First-principles data

r2SCAN+rVV10 gives Sr4SiI4 in P21/m a density of 3.38 g/cm³, an energy above competing phases of 62 meV/atom and a cohesive energy of 3.50 eV/atom.